Calculated properties

Task: estimate the RPBE//r²SCAN+rVV10 result for the etch step (*O)2Si(CH3)2 + H2O(g) → (*O)2Si(CH3)(OH) + CH4(g) (H2O replacing CH3) on amorphous SiO2 functionalized with Si-CH3 at 4.1 groups per nm² (1.45 nm² slab cell, reaction at the Si with starting bonds of 1.64 and 1.65 Å to O and 1.84 and 1.85 Å to C, of which the 1.85 Å one is cleaved) (remark: r2SCAN+rVV10 missed its lab check on barriers; may include the release of crowding strain; one patch of a glass that a learned potential made; one site of one small amorphous model).
Answer: activation energy from the adsorbed state 2.33 eV, TS energy relative to isolated reactants 2.29 eV and reverse barrier height measured from the adsorbed product state 3.30 eV